DFT results

aluminum antimonide, Ta at an interstitial site (Ta_i) by r²SCAN+rVV10 with HSE06 band edges (remark: a lower state may be missing) => highest stable charge 2 e, lowest stable charge -1 e